Simulation summary

RaCd$_{2}$P$_{2}$ (P$\bar{3}$m1) by hybrid DFT (HSE06) → heat of formation -0.64 eV/atom
HfTiN$_{2}$O (I4mm) by SCAN+rVV10 → heat of formation -2.37 eV/atom
ZrCo$_{4}$Sn (F$\bar{4}$3m) by DFT (r2SCAN) → heat of formation -0.18 eV/atom
Zr$_{3}$C (Immm) by r2SCAN+rVV10 → heat of formation -0.50 eV/atom
Sc$_{2}$AsPSe$_{8}$ (P1) by vdW-DF-cx → heat of formation -0.64 eV/atom
Ti2Co3Al (Cmmm) by PET-OMat-S (machine-learned potential) → heat of formation -0.50 eV/atom
Mo$_{2}$Co$_{3}$Ni (P$\bar{6}$m2) by MACE-MPA-0 (machine-learned potential) → heat of formation 0.19 eV/atom
Sr$_{2}$ZnAsBi (P2$_{1}$/m) by PET-OMAD-S+D3(BJ) (machine-learned potential) → heat of formation -0.81 eV/atom
Zr$_{2}$SSe$_{2}$Te (P3m1) by r2SCAN+rVV10 → heat of formation -1.52 eV/atom
ZnAlPSe (R3m) by rSCAN (remark: doubtful: it includes the strain energy of another functional's geometry) → heat of formation -0.79 eV/atom
Pb$_{2}$CdSnTe$_{4}$ (R3m) by DFT (r2SCAN) → heat of formation -0.42 eV/atom
AuAg$_{2}$In (Pmmm) by DFT-PBEsol → heat of formation -0.12 eV/atom